Computed values

| crystal | system | functional | remark | result |
|---|---|---|---|---|
| low-density a-InGaZnO4 (ρ = 4.75 g/cm³) | O atom (bonded to 1 In, 1 Ga and 1 Zn; 2.79 Å from the defect) at an O vacancy holding two H (charge +2; as one H on metal and a hydroxyl; the missing O was bonded to 2 In, 1 Ga and 1 Zn; nearest metals Ga at 1.9 Å, In at 2.2 Å, In at 2.6 Å, Zn at 2.6 Å and Zn at 3.5 Å) | HSE06 on r2SCAN geometries | such values missed their lab check; a learned potential made the glass | ¹⁷O quadrupolar coupling constant C_Q 5.76 MHz |
| beta-Si3N4 | P–O complex (P_Si–O_i), charge -1, atom: N with 1 P at 1.69 Å and 2 Si at 1.76 to 1.77 Å, 1.7 Å from the defect | r2SCAN ΔSCF | such values missed their lab check | N 1s core-level shift relative to the same site in the perfect crystal 0.09 eV; N 1s core-level binding energy shift relative to the average over N sites in the perfect crystal 0.19 eV; initial-state component of the nitrogen 1s XPS chemical shift, referenced to the same crystallographic site in the defect-free host 0.15 eV; final-state relaxation contribution to the N 1s BE shift from the perfect-lattice value at the same site -0.06 eV |
| gas-phase reaction PH2(OiPr) → PH2 + OiPr | - | PBE0-D3(BJ) | not checked against measurements | reaction enthalpy for bond cleavage at 298 K 318.0 kJ/mol; ΔS of reaction at T = 298 K and p = 1 bar 167 J/(mol K) |
| H-terminated Si(001)-(2×1) with rebonded SB steps | reaction Si3H8(g) + H* → Si2H5* + SiH4(g) (exchange with a surface group; the molecule's Si atom gives one of its own H atoms to the leaving group, and takes the surface's) at a surface Si atom that is rebonded to a step, 4.73 nm² simulation cell | RPBE//r2SCAN+rVV10 | not checked against measurements | E_ads before reaction (negative = bound) 0.27 eV; energy of reaction between isolated reactants and isolated products 0.00 eV; ΔE_rxn from the separated reactants to the adsorbed products, prior to desorption 0.19 eV; energy needed to release the adsorbed product into the gas phase -0.20 eV |